Computed values

hexagonal TaNbC2 (P-6m2, no. 187) | DFT-LDA (remark: doubtful: it includes the strain energy of another functional's geometry) | formation energy per atom -0.24 eV/atom
orthorhombic FeSeS (P21212, no. 18), superlattice with a 2 + 2 repeat | GGA-PBEsol | conduction-band effective mass 1.39 m_e
AgIn (C2/m) | GGA-PBEsol | formation energy per atom 0.01 eV/atom
MoTe2, isolated sheet, bilayer, 180° twist, Te above a hollow site | GGA-PBE | E_vac − E_CBM 3.73 eV
monoclinic SiGeN2O (Cm, no. 8), superlattice with a 2 + 2 repeat | GGA-PBE | conduction-band effective mass 0.45 m_e
InSe, isolated sheet, 2L, θ = 0°, Se-over-hollow registry | r²SCAN | calculated energy gap 1.44 eV
rhombohedral Mo2S2TeSe (R3m, no. 160), superlattice with a 1 + 1 repeat | PBE+D3(BJ) | conduction-band effective mass 0.54 m_e
YAlO3 (R-3c) | GGA-PBEsol | density ρ 5.417 g cm⁻³ | average nearest-neighbor distance ⟨dNN⟩ 1.956 angstrom | length of lattice vector a 5.257 angstrom | unit-cell edge length c 12.60 angstrom | average distance from Y to its 12 nearest neighbors 2.625 angstrom; vs lab value: YAlO3 (perovskite, Pnma): density 5.37 g/cm³ (single crystal)